{"formula": "WC-type niobium nitride", "sg": "P6̄m2", "case": "+3.6% shear strain between [1-100] and [11-20]", "xc": "optB88-vdW", "lowest optical phonon at the zone centre (negative if imaginary) [cm⁻¹]": 511.1}
{"formula": "tetragonal LaYAl₂O₆", "sg": "P4/mmm", "case": "-0.8% uniaxial strain along [001]", "xc": "PBEsol", "lowest optical phonon at the zone centre (negative if imaginary) [cm⁻¹]": -152.7}
{"formula": "W2Ta", "sg": "P-3m1", "case": "on the lattice of W2Mo", "xc": "PBE", "lowest optical phonon at the zone centre (negative if imaginary) [cm⁻¹]": 154.6}
{"formula": "gallium(II) sulfide", "case": "free-standing 2D crystal", "xc": "CHGNet 0.3.0 (machine-learned potential)", "lowest optical phonon at the zone centre (negative if imaginary) [cm⁻¹]": 38.66}